First-principles data

Li4Sn2S5O [Cm] | HSE06 | average distance from the Sn site to its 4 nearest neighbors 2.314 Å
Cu1 P3 Si1 Sn1 [Cm] | r2SCAN | average distance from the Sn site to its 4 nearest neighbors 2.530 Å
Sn2Cd2Se3Te [C2/m] | r2SCAN | average distance from the Sn site to its 4 nearest neighbors 2.997 Å
Cd1 Hg4 Sn1 Te8 Zn2 [Cm] | r2SCAN | average distance from the Sn site to its 4 nearest neighbors 3.064 Å
Cu2 Hg1 S2 Se1 Sn1 Te1 [Cm] | r2SCAN | average distance from the Sn site to its 4 nearest neighbors 2.570 Å
Br2 Cl1 Cs2 I1 Sn1 [Pm] | HSE06 | average distance from the Sn site to its 4 nearest neighbors 2.869 Å
Pb2Cd2SnSe5 [C2/m] | HSE06 | average distance from the Sn site to its 4 nearest neighbors 2.979 Å
Cd1 S3 Se3 Sn3 Zn2 [Cm] | HSE06 | average distance from the Sn site to its 4 nearest neighbors 2.840 Å